1. Ca₈Rh₃Au₂ (space group Cmmm): r²SCAN ε_1 at 633 nm -8.0, optical dielectric constant (imaginary part, 633 nm) 13
2. TiGeSb (space group P4/nmm): r²SCAN reflectance (λ = 450 nm) 55 %, reflectance (λ = 550 nm) 54 %, reflectance (λ = 633 nm) 52 %, reflectance (λ = 650 nm) 51 %
3. Rb₂Na₂BaSb₂ (space group R3̄m): r²SCAN+SOC spin splitting of the valence band 0.00 meV, linear-in-k valence-band spin-splitting parameter 0.00 eV Å, conduction band spin-splitting energy 0.00 meV, spin-splitting parameter α of the conduction band 0.00 eV Å
4. Y₂Ru₃Ir (space group R3̄m): r²SCAN enthalpy of formation -0.46 eV/atom